As on Ga's site near the interface of Al2O3 on As-terminated GaAs(001), 5.2 Å into the GaAs from interface 2, the lower As-terminated (001) face of GaAs against Al2O3, at a site bonded to 4 As by r²SCAN (remark: one site in one model; shallow levels aren't counted) -> equilibrium trap charge state with the Fermi level at Ev of GaAs 2 e, stable charge q at the GaAs conduction-band edge Fermi level position 0.00 e
interstitial H near the HfO2/GaAs(110) interface, 6.2 Å into the GaAs from interface 2, the lower (110) face of GaAs against HfO2, bonded to 1 As + 1 Ga at charge +1, bonded to 1 Ga at charge -1 by HSE (remark: one site in one model; shallow levels aren't counted; its depth differs with its charge) -> equilibrium trap charge state with the Fermi level at Ev of GaAs 1 e, stable charge q at the GaAs conduction-band edge Fermi level position -1 e
V_As near the interface of coherently strained Al0.25Ga0.75As on GaAs(001), 9.2-Å depth into GaAs relative to interface 1, bonded to 4 Ga atoms by TASK (remark: one site in one model; shallow levels aren't counted; the defect moves or rebonds away from this site) -> equilibrium trap charge state with the Fermi level at Ev of GaAs 1 e, stable charge q at the GaAs conduction-band edge Fermi level position -3 e